We ran r2SCAN on r2SCAN+rVV10 geometries on a surface Ti atom (bonded to 5 O, and to I of the adsorbate; 0.8 Å below the adsorbate-free surface's top heavy atom) beside reacted SiH2I2 (split into H2ISi (on O and Ti) and I (on Ti)) on clean (101) face of TiO2 in the anatase structure (0.86 nm⁻² coverage) (remark: other products may be lower; less sure, as electrons probably drifted into a level that the hole pulls down) and found that its Bader charge of Ti (with the core hole, counting its charge) is 2.04 e.